compound  case  theory  remark  log10 of the rate constant of the forward reaction in s⁻¹ (250 °C)
a-Al2O3 with a surface OH coverage of 7.2 per nm²  reaction C2H5S* → C2H4 + S* + H* at a full inhibitor layer of ethanethiol (bound by EtSH + OH* → C2H5S* + H2O; 4.5 per nm²), 1.11 nm² cell  transition-state theory on HSE06-D3(BJ)//r²SCAN+rVV10  r2SCAN+rVV10 missed its lab check on layers' densities and losses; one patch of a glass that a learned potential made; the slab has a lower form; with estimated vibrations  -9.7
a-HfO2 with a surface OH coverage of 6.7 per nm²  reaction C4H10O3P* + H* → C4H10 + HO3P* at a full inhibitor layer of butylphosphonic acid (bound by BuPO3H2 + OH* → PC4H10O3* + H2O; 3.3 per nm²), 1.19 nm² cell  transition-state theory on rev-vdW-DF2//r²SCAN+rVV10  r2SCAN+rVV10 missed its lab check on layers' densities and losses; one patch of a glass that a learned potential made; other bonds change too; with estimated vibrations  -17.3
bare Ru(0001)  reaction C2H3O2* → C2H3O* + O* at a full inhibitor layer of acetic acid (bound by AcOH → C2H3O2* + ½ H2; 7.6 per nm²), 1.57 nm² cell  transition-state theory on optB88-vdW//r²SCAN+rVV10  r2SCAN+rVV10 missed its lab check on layers' densities and losses; other bonds change too  -13.0
bare W(110)  reaction C4H10N* → C4H8 + NH2* at a full inhibitor layer of butylamine (bound by BuNH2 → C4H10N* + ½ H2; 6.1 per nm²), 1.48 nm² cell  transition-state theory on rev-vdW-DF2//r²SCAN+rVV10  r2SCAN+rVV10 missed its lab check on layers' densities and losses; with estimated vibrations  -2.7
clean Cu(111)  reaction C2F3O2* → C2F3O* + O* at a full inhibitor layer of CF3COOH (bound by CF3COOH → C2O2F3* + ½ H2; 6.1 per nm²), 1.48 nm² cell  transition-state theory on optB88-vdW//r²SCAN+rVV10  r2SCAN+rVV10 missed its lab check on layers' densities and losses; other bonds change too  -8.8
a-WO3 surface (4.1 OH nm⁻²) representing the native oxide of tungsten  reaction C2H5O* → C2H4O + H* at a full inhibitor layer of ethanol (bound by EtOH + OH* → C2H5O* + H2O; 3.4 per nm²), 1.46 nm² cell  transition-state theory on rev-vdW-DF2//r²SCAN+rVV10  r2SCAN+rVV10 missed its lab check on layers' densities and losses; may be too low, as electrons probably enter the slab's coarsely sampled conduction band; one patch of a glass that a learned potential made; with estimated vibrations  -6.4
bare TiN(100)  reaction C2H3O2* → C2H3O* + O* at a full inhibitor layer of acetic acid (bound by AcOH → C2H3O2* + ½ H2; 5.6 per nm²), 1.78 nm² cell  transition-state theory on rev-vdW-DF2//r²SCAN+rVV10  r2SCAN+rVV10 missed its lab check on layers' densities and losses  -8.6
a-MoO3 with 4.1 OH/nm² (Mo native oxide model)  reaction C2H5O* → C2H4 + OH* at a full inhibitor layer of ethanol (bound by EtOH + OH* → C2H5O* + H2O; 3.4 per nm²), 1.46 nm² cell  transition-state theory on rev-vdW-DF2//r²SCAN+rVV10  r2SCAN+rVV10 missed its lab check on layers' densities and losses; from a constrained structure, not a true saddle; one patch of a glass that a learned potential made; with estimated vibrations  0.2
clean Mo(110)  reaction C4H10O3P* → C4H9* + HO3P* at a full inhibitor layer of butylphosphonic acid (bound by BuPO3H2 → PC4H10O3* + ½ H2; 5.9 per nm²), 1.54 nm² cell  transition-state theory on optB88-vdW//r²SCAN+rVV10  r2SCAN+rVV10 missed its lab check on layers' densities and losses; a lower path may exist; a structure isn't fully relaxed; other bonds change too; with estimated vibrations  -35.7
amorphous Si3N4, surface groups: 4.3 NH2/nm² + 4.3 NH/nm²  reaction C4H7O2* + H* → nPrCOOH at a full inhibitor layer of butanoic acid (bound by nPrCOOH + NH2* → C4H7O2* + NH3; 4.3 per nm²), 1.16 nm² cell  transition-state theory on rev-vdW-DF2//r²SCAN+rVV10  r2SCAN+rVV10 missed its lab check on layers' densities and losses; a higher saddle may lie on the way; its edge-sharing tetrahedra may be unusually reactive; one patch of a glass that a learned potential made; the slab has a lower form; with estimated vibrations  -10.9